Calculated properties

GW (G₀W₀@r²SCAN) gives cadmium orthoborate [R-3c] (start: r²SCAN) a calculated band gap of 3.93 eV.

r²SCAN+D3 gives BeN2H4 [Ibam] a volume of 7.2 Å³ per atom.

r2SCAN meta-GGA predicts that LaNiAl4 [Cmcm] has a density of 4.61 g/cm³, an energy above competing phases of 33 meV/atom, a cohesive energy of 4.38 eV/atom and a states at Fermi level of 0.33 per eV per atom.

r²SCAN+rVV10 predicts that Hf2Ir2BiAs [P-4m2] has a formation energy of -0.80 eV per atom.

r2SCAN meta-GGA predicts that Ca2MgB2O6 [C2/m] has a density of 3.24 g/cm³, an energy above competing phases of 7 meV/atom and a cohesive energy of 6.26 eV/atom.

r²SCAN+U predicts that lithium cobalt aluminum oxide (LiCo2AlO4) [Pmn2_1] has a density of 4.06 g/cm³ and an energy above competing phases of 19 meV/atom.

r2SCAN meta-GGA predicts that intermetallic Ho2Ag4InAl [P4/mmm] has a density of 9.38 g/cm³, an energy above competing phases of 4 meV/atom and a states at Fermi level of 0.33 per eV per atom.

r2SCAN meta-GGA gives cesium niobium tin bromide (Cs2Nb3Sn5Br) [P-6m2] a density of 5.04 g/cm³, an energy above competing phases of 127 meV/atom, a cohesive energy of 3.91 eV/atom and a states at Fermi level of 0.44 per eV per atom.